DFT results

Calculations on an O atom (bonded to 3 Ga at 1.86 to 1.96 Å) in amorphous In-Ga-Zn oxide (In:Ga:Zn = 1:4:1) (defect-free, quenched sample 3) with HSE06 on r2SCAN geometries (remark: such values missed their lab check; a learned potential made the glass) yield a ¹⁷O quadrupole coupling constant (C_Q) of 4.62 MHz.
Calculations on an O atom (bonded to 1 In and 2 Zn; 3.16 Å from the defect) at an O vacancy holding one H (charge +1; as H on metal; the missing O was bonded to 2 In, 1 Ga and 1 Zn; nearest metals Ga at 1.9 Å, In at 2.3 Å, Zn at 2.5 Å, In at 2.7 Å and In at 3.9 Å) in amorphous In-Ga-Zn oxide (In:Ga:Zn = 4:1:1) with r2SCAN meta-GGA (remark: such values missed their lab check; a learned potential made the glass) yield a ¹⁷O quadrupole coupling constant (C_Q) of 4.67 MHz and an electric-field-gradient (EFG) asymmetry η of 0.46.
With r2SCAN meta-GGA, we obtain for an O atom (bonded to 1 In, 1 Ga and 1 Zn; 3.66 Å from the defect) at interstitial H (charge -1; as a hydroxyl; nearest metals Ga at 2.4 Å, Zn at 2.6 Å, In at 3.0 Å, Ga at 3.1 Å and Ga at 3.5 Å) in amorphous In-Ga-Zn oxide (In:Ga:Zn = 1:2:1) (remark: such values missed their lab check; a learned potential made the glass; it may ionize in a larger cell; metals trap two of the electrons, and in HSE06 such forms are almost never as stable as charge +1) a ¹⁷O quadrupole coupling constant (C_Q) of 4.72 MHz and an electric-field-gradient (EFG) asymmetry η of 0.75.
Calculations on an O atom (bonded to 2 Ga and 1 Zn at 1.83 to 1.97 Å) in amorphous In-Ga-Zn-O (In:Ga:Zn = 2:3:1) (quenched, defect-free, sample ID 8) with r2SCAN meta-GGA (remark: such values missed their lab check; a learned potential made the glass) yield a ¹⁷O quadrupole coupling constant (C_Q) of 5.39 MHz and an electric-field-gradient (EFG) asymmetry η of 0.20.
With r2SCAN meta-GGA, we obtain for an O atom (bonded to 2 In, 1 Ga and 1 Zn; 3.25 Å from the defect) at interstitial H (charge -1; as a hydroxyl; nearest metals Ga at 2.3 Å, Ga at 2.6 Å, Zn at 2.6 Å, Ga at 2.7 Å and In at 2.9 Å) in amorphous In-Ga-Zn oxide (In:Ga:Zn = 3:2:1) (remark: such values missed their lab check; a learned potential made the glass; it may ionize in a larger cell; metals trap two of the electrons, and in HSE06 such forms are almost never as stable as charge +1) a ¹⁷O quadrupole coupling constant (C_Q) of 3.75 MHz and an electric-field-gradient (EFG) asymmetry η of 0.53.
With r2SCAN meta-GGA, we obtain for an O atom (bonded to 2 In and 2 Zn; 2.64 Å from the defect) at interstitial H (charge -1; as H on metal; nearest metals Zn at 1.8 Å, In at 1.9 Å, Zn at 2.3 Å, Zn at 2.9 Å and In at 3.5 Å) in amorphous oxide of In and Zn in the atomic ratio 2:1 (remark: such values missed their lab check; a learned potential made the glass; usually not the lowest form at this charge) a ¹⁷O quadrupole coupling constant (C_Q) of 1.51 MHz and an electric-field-gradient (EFG) asymmetry η of 0.81.
Calculations on an O atom (bonded to 2 In and 1 Ga; 3.85 Å from the defect) at two interstitial H from a split H2 (charge 0; as one H on metal and a hydroxyl; the metals nearest to either H are In at 1.9 Å, In at 2.4 Å, Ga at 2.4 Å, In at 2.5 Å and In at 2.9 Å) in amorphous oxide of In and Ga in the atomic ratio 3:1 with r2SCAN meta-GGA (remark: such values missed their lab check; a learned potential made the glass) yield a ¹⁷O quadrupole coupling constant (C_Q) of 3.70 MHz and an electric-field-gradient (EFG) asymmetry η of 0.63.
With HSE06 on r2SCAN geometries, we obtain for an O atom (bonded to 1 In, 2 Ga and 1 Zn at 1.88 to 2.29 Å) in amorphous In-Ga-Zn oxide (In:Ga:Zn = 1:3:2) (defect-free, quenched sample 6) (remark: such values missed their lab check; a learned potential made the glass) a ¹⁷O quadrupole coupling constant (C_Q) of 2.78 MHz.
Calculations on an O atom (bonded to 3 In; 3.42 Å from the defect) at interstitial H (charge -1; as a hydroxyl; nearest metals In at 2.6 Å, In at 3.0 Å, In at 3.0 Å, In at 3.3 Å and In at 3.3 Å) in amorphous In-Zn oxide (In:Zn = 5:1) with LAK on r2SCAN geometries (remark: such values missed their lab check; a learned potential made the glass; the structure isn't a minimum in HSE06; it may ionize in a larger cell; metals trap two of the electrons, and in HSE06 such forms are almost never as stable as charge +1; includes a lasting rearrangement of the glass) yield a ¹⁷O quadrupole coupling constant (C_Q) of 5.47 MHz.
Calculations on an O atom (bonded to 2 Ga; 2.90 Å from the defect) at an O vacancy holding one H (charge -1; as H on metal; the missing O was bonded to 1 In and 2 Ga; nearest metals Ga at 1.4 Å, Ga at 1.6 Å, In at 2.4 Å, Ga at 2.9 Å and Ga at 3.4 Å) in amorphous oxide of In and Ga in the atomic ratio 1:5 with r2SCAN meta-GGA (remark: such values missed their lab check; a learned potential made the glass; metals trap two of the electrons, and in HSE06 such forms are almost never as stable as charge +1) yield a ¹⁷O quadrupole coupling constant (C_Q) of 4.13 MHz and an electric-field-gradient (EFG) asymmetry η of 0.71.
Calculations on an O atom (bonded to 4 In at 2.12 to 2.33 Å) in amorphous In-Ga oxide (In:Ga = 1:1) (defect-free, quenched sample 6) with HSE06 on r2SCAN geometries (remark: such values missed their lab check; a learned potential made the glass) yield a ¹⁷O quadrupole coupling constant (C_Q) of 0.72 MHz.
With HSE06 on r2SCAN geometries, we obtain for an O atom (bonded to 2 In and 1 Zn; 3.99 Å from the defect) at an O vacancy holding one H (charge -1; as H on metal; the missing O was bonded to 1 In, 1 Ga and 1 Zn; nearest metals Ga at 1.5 Å, Zn at 1.9 Å, In at 2.0 Å, Zn at 3.4 Å and Zn at 3.7 Å) in amorphous In-Ga-Zn-O (In:Ga:Zn = 2:1:2) (remark: such values missed their lab check; a learned potential made the glass; it may ionize in a larger cell; metals trap two of the electrons, and in HSE06 such forms are almost never as stable as charge +1) a ¹⁷O quadrupole coupling constant (C_Q) of 5.17 MHz.
With LAK on r2SCAN geometries, we obtain for an O atom (bonded to 2 In and 1 Ga; 3.88 Å from the defect) at interstitial H (charge +1; as a hydroxyl; nearest metals Ga at 2.4 Å, In at 2.8 Å, Ga at 2.8 Å, In at 3.0 Å and Ga at 3.1 Å) in amorphous oxide of In and Ga in the atomic ratio 1:2 (remark: such values missed their lab check; a learned potential made the glass) a ¹⁷O quadrupole coupling constant (C_Q) of 5.27 MHz.
With LAK on r2SCAN geometries, we obtain for an O atom (bonded to 2 Ga and 1 Zn; 3.11 Å from the defect) at interstitial H (charge -1; as a hydroxyl; nearest metals Ga at 2.5 Å, Zn at 2.6 Å, Ga at 2.7 Å, Zn at 2.7 Å and Zn at 2.9 Å) in amorphous oxide of Ga and Zn in the atomic ratio 2:1 (remark: such values missed their lab check; a learned potential made the glass; metals trap two of the electrons; includes a lasting rearrangement of the glass) a ¹⁷O quadrupole coupling constant (C_Q) of 4.79 MHz.
Calculations on an O atom (bonded to 2 Ga at 1.79 Å) in amorphous oxide of Ga and Zn in the atomic ratio 5:1 (quenched, defect-free, sample ID 8) with HSE06 on r2SCAN geometries (remark: such values missed their lab check; a learned potential made the glass; the sign means little, as η is near 1) yield a ¹⁷O quadrupole coupling constant (C_Q) of 4.53 MHz.
Calculations on an O atom (bonded to 4 Zn; 2.81 Å from the defect) at an O vacancy (charge +2; the missing O was bonded to 4 Zn; nearest metals Zn at 1.9 Å, Zn at 2.0 Å, Zn at 2.1 Å, Zn at 2.9 Å and Zn at 3.3 Å) in amorphous oxide of In and Zn in the atomic ratio 1:5 with LAK on r2SCAN geometries (remark: such values missed their lab check; a learned potential made the glass) yield a ¹⁷O quadrupole coupling constant (C_Q) of 2.47 MHz.